According to optB88-vdW//rev-vdW-DF2, the reaction 5 Ni2Al3(s) + Ni(iPr-amd)2(g) → 11 NiAl(s) + 4 AlN(s) + 15/2 C(s) + 17/2 CH4(g) (iPr-amd: N,N'-diisopropylacetamidinate) (remark: this method missed its lab check, putting depositions too far uphill) has an electronic reaction energy of -15.92 eV, a reaction free energy with each gas at 1 bar (200 °C) of -21.22 eV, a reaction free energy with each gas at 1 bar (300 °C) of -22.16 eV and a reaction free energy with each gas at 1 bar (400 °C) of -23.06 eV.
At the RPBE//rev-vdW-DF2 level, the reaction CoCp(CO)2(g) + 5/2 SiH2I2(g) → CoSi2(s) + CpH(g) + 1/2 SiI2(g) + 2 CO(g) + 4 HI(g) (remark: this method missed its lab check, putting depositions too far uphill) shows an electronic reaction energy of 3.28 eV, a reaction free energy with each gas at 1 bar (200 °C) of 0.56 eV, a reaction free energy with each gas at 1 bar (300 °C) of 0.05 eV and a reaction free energy with each gas at 1 bar (400 °C) of -0.46 eV.